In$_{2}$TeMoO$_{8}$ [Cmmm], (0 1 0)-oriented surface, 3.5 Å thick film
functional: r²SCAN
remark: doubtful
electron work function: 4.71 eV

In$_{7}$Y [Fm$\bar{3}$m], $\mathrm{Tl_{In}}$ defect (next to 10 In and 2 Y), 1 in every 28 substituted
functional: HSE
substitution energy E$_{sub}$: 0.18 eV